Q: What does HISS give for S_{O} in HZO (space group Pc) (O site, CN = 1 Hf + 2 Zr, ⟨d⟩ = 2.11 Å, M = 0 μB (q = 0) and 1 μB (q = -1), metastable geometry for q = 0) (remark: from an extrapolated curve; such barriers missed their lab check, and real ones can be far lower)?
A: The classical electron-capture energy barrier from the crossing of the configuration-coordinate curves, initial charge 0 is 0.03 eV and the Marcus activation energy for electron capture by the defect in charge state 0 is 0.04 eV.